{"formula": "Au2AgSb", "sg": "Amm2", "xc": "GGA-PBEsol", "formation enthalpy [eV per atom]": 0.02}
{"formula": "wurtzite GaP", "sg": "P63mc", "case": "(0001) in-plane biaxial strain of -0.5%", "xc": "PET-MAD-S 1.6 (machine-learned potential)", "E_strain [meV atom⁻¹]": 0.615, "average of the two in-plane principal stresses (tension taken as positive) [GPa]": -0.980}